First-principles data

Calculations on InScZr₂ (I4/mmm, no. 139) (partner: Al(001), face: (1 1 2)) with DFT (r2SCAN) yield a work of adhesion to Al(001) by r2SCAN of 2.60 J/m², a wetting ratio with Al(001) by r2SCAN of 1.211 and an energy of the interface with Al(001) by r2SCAN of -0.09 J/m².